First-principles data

SevenNet-l3i5 (machine-learned potential) run on ordered Ga0.5Al0.5N [P3m1, #156], V_Ga^{0} center, 36-atom supercell, referenced to the pure elements finished: formation energy = 7.5 eV
r2SCAN run on gallium aluminum oxide (GaAlO3) [R32, #155], H_i^{0} center, 40-atom supercell, referenced to the pure elements finished: formation energy = 4.0 eV
PET-OMAD-S (machine-learned potential) run on Mg6CuSb [Amm2], neutral Cu-on-Sb antisite, 32-atom cell, from the pure elements finished: formation energy = 0.9 eV
SCAN run on GeSi8C3 [Cm, #8], V_C^{0} center (site 2 of 3), 36-atom supercell, referenced to the pure elements (remark: doubtful: it includes the strain energy of another functional's geometry) finished: formation energy = 1.4 eV
rVV10 run on ordered Ge0.25Si0.75 [Pm, #6], V_Si^{0} center (site 3 of 9), supercell size: 24 atoms, chemical potential limit: Si-rich (remark: doubtful: it includes the strain energy of another functional's geometry) finished: formation energy = 2.4 eV
PET-OMat-S (machine-learned potential) run on Al3B5N8 [Cm, #8], V_N^{0} center (site 7 of 8), 32-atom supercell, referenced to the pure elements finished: formation energy = 5.3 eV
PBEsol run on SnGe3Si2N8 [Pm, #6], N_i^{0} center, 28-atom supercell, referenced to the pure elements finished: formation energy = 4.0 eV
PBEsol run on TiGeCSi [P3m1, #156], Ge_i^{0} center, 36-atom supercell, referenced to the pure elements finished: formation energy = 1.1 eV
r2SCAN run on scandium zinc aluminum oxide (ScZnAlO4) [R3m, #160], V_Al^{0} center, 28-atom supercell, referenced to the pure elements (remark: doubtful: it includes the strain energy of another functional's geometry) finished: formation energy = 12.2 eV
PBEsol run on scandium indium aluminum nitride (Sc2In2AlN5) [Imm2, #44], V_Sc^{0} center (site 2 of 2), 30-atom supercell, referenced to the pure elements finished: formation energy = 9.0 eV
PBEsol run on FePd intermetallic [P6_3/mmc, #194], V_Fe^{0} center, supercell size: 36 atoms, chemical potential limit: Fe-rich finished: formation energy = 1.4 eV
MACE-MPA-0 (machine-learned potential) run on ordered Mg0.5Zn0.5O [Cm, #8], V_O^{0} center (site 8 of 8), 32-atom supercell, referenced to the pure elements finished: formation energy = 4.8 eV
BLYP run on CuPt-ordered In0.5Al0.5P, In_Al^{0} center, 28-atom supercell, referenced to the pure elements (remark: doubtful: it includes the strain energy of another functional's geometry) finished: formation energy = 1.6 eV
PBEsol run on ZnCd3S3Se [Ima2, #46], V_S^{0} center (site 2 of 2), 32-atom supercell, referenced to the pure elements finished: formation energy = 2.8 eV
PBEsol run on indium gallium aluminum nitride (In3GaAl2N6) [P3m1, #156], Ga_Al^{0} center (site 1 of 2), 36-atom supercell, referenced to the pure elements finished: formation energy = 1.6 eV
PBE run on CsScCl3 [P63/mmc], neutral Cl vacancy, 30-atom cell, from the pure elements finished: formation energy = 4.1 eV